Simulation summary

- Mo(110) surface with a 1/2 ML (2×1) oxygen overlayer in threefold sites, C atom (bonded to O and Ru, and to 2 Mo of the surface) of intact adsorbed tricarbonyl(2,3-dimethylbutadiene)ruthenium, adsorption density 0.89 nm⁻²: PBEsol ΔSCF on r²SCAN+rVV10 geometries (remark: not checked against measurements; at best metastable, as a reacted form is lower) C 1s CLS with the bare-surface work function added, vs. gaseous Ru(dmbd)(CO)3 (C site bonded to O and Ru) -2.92 eV
- HfO4Zr (Pc, monoclinic), Va_Zr, μ_tot(q = -3) = 1 μB, μ_tot(q = -4) = 0 μB, q = -4 in a metastable atomic configuration: DFT (r2SCAN) (remark: one charge is never the lowest (negative U); such values missed their lab check) Franck–Condon relaxation energy in charge state -3 after a vertical transition from charge state -4 0.82 eV, Huang–Rhys factor in charge state -3, starting from the geometry of charge state -4 22, effective phonon frequency ħΩ for charge state -3 in the -3/-4 configuration coordinate diagram 30 meV, Franck–Condon relaxation energy in charge state -4 after a vertical transition from charge state -3 1.54 eV, Huang–Rhys factor in charge state -4, starting from the geometry of charge state -3 41, effective phonon frequency ħΩ for charge state -4 in the -3/-4 configuration coordinate diagram 33 meV
- Cu (Fm-3m), solute Ag on the (100) surface, unreconstructed, with the step along [011], on the vicinal (9 -1 1) surface with terraces 11.4 Å wide, one Ag per 7.6 Å of step, relative to Ag in place of a top-layer Cu atom in the terrace's middle: RPBE on rescaled PBEsol geometries (remark: not checked against measurements) site energy for substitution of a step-edge Cu atom -0.05 eV, substitutional site energy at a surface-layer Cu position at the step bottom 0.21 eV, relative energy of the step-bound adatom configuration (additional Cu atom taken at the bulk energy per atom) 0.01 eV, terrace adatom site energy E_site (bulk reference for the extra host Cu atom) 0.30 eV
- elementary step CH2NH* → CHNH* + H* at the Al/Ni-terminated (110) surface of NiAl: RPBE//rev-vdW-DF2 activation barrier relative to the adsorbed reactant 0.58 eV, transition-state level on the energy profile, with the gas-phase reactant as zero 0.21 eV
- surface V_Al on ScAl(100) (CsCl prototype, Al termination), most stable termination, unreconstructed: RPBE (remark: not checked against measurements) effective formation energy (stoichiometric bulk reference, 300 °C) 0.34 eV
- wurtzite-phase ZnO (0001) layer between two grounded Si-terminated NiSi2 (111) contacts, film thickness 8 cation planes, fluorite NiSi2 electrodes strained to the film, sharp interfaces, single domain: r²SCAN+rVV10 (remark: not checked against measurements; carriers spilled into the film in r2SCAN+rVV10, so barriers and fields reflect a pinned band edge, not the interface) out-of-plane polarization Pz of the film's central structure, evaluated at zero field with the nonpolar layered hexagonal phase as the reference 87.2 μC/cm², mid-film electric displacement 88.9 μC/cm²
- decomposition of surface-bound CH3F to CH3* and F* on Ru/Si-terminated CsCl-type RuSi (110): r²SCAN+rVV10//rev-vdW-DF2 (remark: the same calculation in rev-vdW-DF2 missed its lab check) activation barrier relative to the adsorbed reactant 1.18 eV, transition-state level on the energy profile, with the gas-phase reactant as zero 0.87 eV
- Al-substituting Co at the [001] symmetric tilt Σ5 (310) grain boundary in CsCl-type RuAl, solute replacing Al at 3.2 Å from the GB plane, coverage of 1 atom per 0.84 nm²: DFT (r2SCAN) (remark: not checked against measurements) E_seg relative to a substitutional site in bulk RuAl (negative if bound) 0.13 eV
- amorphous GaZnO_x (Ga/Zn = 2/1), Zn atom (bonded to 4 O and 1 H; to 4 O without the defect; 1.92 Å from the defect) at interstitial H (charge -1; as H on metal; nearest metals Zn at 1.7 Å, Zn at 1.8 Å, Zn at 1.9 Å, Ga at 3.1 Å and Ga at 3.5 Å): LAK on r²SCAN geometries (remark: such values missed their lab check; a learned potential made the glass; usually not the lowest form at this charge; includes a lasting rearrangement of the glass) ⁶⁷Zn NMR quadrupolar coupling parameter C_Q -18.7 MHz
- nitrogen substituting for oxygen in amorphous indium zinc oxide with In:Zn = 2:1, substitution at O sites coordinated to 3 In and 1 Zn, mean of 4 sites: hybrid DFT (HSE06) (remark: a learned potential made the glass; not checked against measurements, and a related check on crystals missed) O vacancy filling energy relative to ½N2 (q = +2 empty, q = -1 filled, EF at the CBM, negative if exothermic) 2.25 eV
- 3-atom Ir cluster on the bare, p(2×2)-reconstructed Ge(100) surface with buckled dimers, best structure found, including reacted configurations: DFT (PBEsol) (remark: the same calculation in r2SCAN+rVV10 missed its lab check; may include a change of the surface itself; an atom lies within the surface; it reacts with the surface, and a lower structure may well be missing) Eb = [n E_adatom/slab − E_cluster/slab − (n − 1) E_slab]/n 1.68 eV, E_form per atom (vs. bulk metal) 0.16 eV, average binding energy per atom of the supported cluster, free-atom reference (positive = bound) 8.22 eV
- gas-phase reaction Mo(PF3)6 → Mo(PF3)5 + PF3: PBE0-D3(BJ) d(Mo-P) to the leaving ligand in the reactant 2.347 angstrom, total bond order to the leaving ligand (Wiberg-Mayer analysis) 0.72, reciprocal of the compliance constant of the bond that breaks 180 N/m, Σq_Bader over the atoms of the leaving ligand, reactant state -0.10 e, electronic dissociation energy to unrelaxed fragments 213 kJ/mol
- amorphous InGaO_x (In/Ga = 3/1), O atom (bonded to 2 In and 1 Ga at 1.87 to 2.17 Å), sample 3, generated by quenching, no defect introduced: LAK on r²SCAN geometries (remark: such values missed their lab check; a learned potential made the glass) oxygen-17 quadrupolar coupling C_Q 5.22 MHz
- P21/c Hf0.5Zr0.5O2 with 6.25% of the cations replaced by Sc, charge-balanced by O vacancies at 1.56% site concentration, on a (001) polar-phase template at +2% epitaxial strain, in its own energetically favored orientation, one Hf15Zr15Sc2O63 quasirandom configuration: DFT (PBEsol) (remark: not checked against measurements) direction-averaged clamped-strain static permittivity 19.1, out-of-plane static dielectric constant at constant strain, long and twofold axes lying in the film plane 21.4, ε∞ (mean) 5.07, smallest eigenvalue of the static εr tensor at zero strain change 16.3, second-largest principal static permittivity at constant strain 19.4, ε_max^S (static, largest principal value) 21.4
- oxygen vacancy near the a-Al2O3/a-InGaZnO4 interface, layer: amorphous InGaZnO4, distance from interface 2: 1.6 Å, bonded atoms: 2 In + 2 Zn: hybrid DFT (HSE06) (remark: one site in one model) net magnetic moment (spin only) in charge state 0 0.00 Bohr magnetons, shortest Zn-Zn distance across the vacancy in charge state 0 2.75 angstrom
- aqueous HS⁻, singlet; ligand, in any protonation state: sulfide: ωB97M-V/SMD//B3LYP-D4 with no outer waters q_IAO(most negative donor atom) -1.05 e, charge of the most positive hydrogen atom in the intrinsic atomic orbital basis 0.054 e